With r2SCAN+rVV10, we obtain for the SiCl$_4$/MgO(100) adsorption system with a bare substrate (coverage 0.71 per nm², intact) (remark: not checked against measurements; a bond of the surface opens) an adsorption energy (negative if bound) of -1.56 eV.